Nb2PtSi2 in Immm (constrained to the Nb2NiSi2 lattice) was studied in HSE, where its calculated bandgap equals 0.00 eV.